{"formula": "Nb4AlN3", "sg": "P63/mmc", "xc": "AM05", "density of states within about 0.4 eV of the Fermi level [states/eV per atom]": 0.441}
{"formula": "Mo3Ir", "sg": "No. 156", "xc": "DFT (PBEsol)", "density of states within about 0.4 eV of the Fermi level [states/eV per atom]": 1.024}
{"formula": "WReSeTe3", "sg": "No. 156", "xc": "DFT (LDA)", "density of states within about 0.4 eV of the Fermi level [states/eV per atom]": 0.573}
{"formula": "Rb2MnFeC6N6", "sg": "No. 225", "xc": "AM05", "density of states within about 0.4 eV of the Fermi level [states/eV per atom]": 0.269, "spin polarisation near the Fermi level [%]": -88.72, "largest spin moment on one atom [μB]": 0.871}
{"formula": "Nb2WReS8", "sg": "No. 25", "case": "Pmm2 site ordering, fraction of unlike pairs = 0%", "xc": "hybrid DFT (HSE06)", "density of states within about 0.4 eV of the Fermi level [states/eV per atom]": 0.343}
{"formula": "ZrCrSi4C6", "sg": "No. 25", "case": "ε_[001] = -2%, uniaxial", "xc": "DFT (PBEsol)", "density of states within about 0.4 eV of the Fermi level [states/eV per atom]": 0.238, "spin polarisation near the Fermi level [%]": 7.99, "largest spin moment on one atom [μB]": 0.745, "energy relative to the unstrained cell [meV/atom]": 3.403, "uniaxial stress, positive in tension [GPa]": -4.715}
{"formula": "Zr3HfSe2Te6", "sg": "No. 10", "case": "(010) plane strained biaxially by -1.2%", "xc": "hybrid DFT (HSE06)", "density of states within about 0.4 eV of the Fermi level [states/eV per atom]": 0.118}
{"formula": "simple cubic BaBiO3", "xc": "optB88-vdW", "remark": "doubtful: the cells may differ in a second way, such as a distortion that only some of them made, so their differences needn't come from the stated change", "density of states within about 0.4 eV of the Fermi level [states/eV per atom]": 0.149}